Calculated properties

amorphous indium gallium zinc oxide with an atomic ratio of In:Ga:Zn = 1:3:2, H atom (neighbours Ga at 1.62 Å (which has 3 O); nearest O at 2.58 and 2.60 Å) at an O vacancy holding one H (charge 0; as H on metal; the missing O was bonded to 1 In and 3 Ga; nearest metals Ga at 1.7 Å, In at 2.2 Å, Ga at 2.3 Å, Ga at 2.4 Å and Ga at 3.0 Å) by LAK on r2SCAN geometries (remark: a learned potential made the glass; this form is never the stable one in HSE06) -> local s spin magnetization inside the PAW sphere 0.021 electrons
amorphous indium gallium zinc oxide with an atomic ratio of In:Ga:Zn = 5:1:6, In atom (neighbours O at 2.09, 2.10 and 2.13 Å; nearest metal Zn at 3.06 Å; 2.38 Å from the defect) with the most spin in its sphere at an O vacancy holding two H (charge +1; as one H on metal and a hydroxyl; the missing O was bonded to 2 In and 1 Ga; nearest metals Ga at 1.9 Å, In at 2.4 Å, In at 2.5 Å, Zn at 3.2 Å and Zn at 3.7 Å) by LAK on r2SCAN geometries (remark: a learned potential made the glass; this form is never the stable one in HSE06) -> local s spin magnetization inside the PAW sphere 0.215 electrons, p-orbital spin population in the atom's PAW sphere 0.116 electrons, d-orbital spin population in the atom's PAW sphere -0.011 electrons